{"compound": "rhombohedral HfF", "space_group": "R3̄m, No. 166", "method": "r²SCAN+rVV10", "theoretical density [g/cm^3]": 10.44, "atomisation energy per atom [eV/atom]": 6.22, "D(EF) [per eV per atom]": 0.181}
{"compound": "K2NaBiF6", "space_group": "Fm-3m", "method": "r²SCAN", "theoretical density [g/cm^3]": 4.00, "E_hull (compound itself excluded from the hull) [meV atom⁻¹]": 63, "atomisation energy per atom [eV/atom]": 3.83}
{"compound": "triclinic Cr₂SeS₂", "space_group": "P1, No. 1", "method": "r²SCAN", "maximum magnetic moment on an individual atom [μ_B]": 2.74, "magnetic polarization J [T]": 0.00, "E(lowest non-FM order) − E(FM) [meV per magnetic atom]": -11}
{"compound": "Gd6CoCuCd", "space_group": "Immm", "method": "r²SCAN", "formation energy per atom [eV/atom]": -0.14}